First-principles data

With r²SCAN+rVV10, we obtain for MoAs23Te12Se24 (Pm) a magnetic moment of 0.00 μB/atom.

With r²SCAN, we obtain for ilmenite-type zinc metastannate (R-3) a volume of 11.4 Å³/atom.

With r²SCAN, we obtain for ScGaGe (Cmcm) a density of 5.62 g/cm³, an energy above competing phases of 54 meV/atom, a cohesive energy of 4.15 eV/atom and a states at Fermi level of 0.39 per eV per atom.

Calculations on the (211) Nd2Ni2In surface (P4/mbm) (no spin) with r²SCAN yield a work function of 3.34 eV.